PBEsol+DMFT predicts that FeTi₂Si₂ (Immm, orthorhombic) (applied [001]–[010] shear of +1.5%) has a largest lasting moment of a d shell in the paramagnet of 0.338 μB, a largest instantaneous moment of a d shell of 1.749 μB and a mass enhancement of the quasiparticles of 1.320. PBEsol+DMFT predicts that Ti2PSb (P63/mmc) (-2% uniaxial strain along [11-20]) has a largest lasting moment of a d shell in the paramagnet of 0.072 μB, a largest instantaneous moment of a d shell of 1.631 μB and a mass enhancement of the quasiparticles of 1.170.